Calculated properties

IrTc on amorphous Al2O3 | r2SCAN with HSE06 band edges (remark: a learned potential made the glass; doubtful) | barrier height ΦBp 3.80 eV
lanthanum phosphate–gallium nitride interface | r2SCAN with hybrid band edges (remark: a learned potential made the glass) | valence band step from LaPO4 to GaN 1.06 eV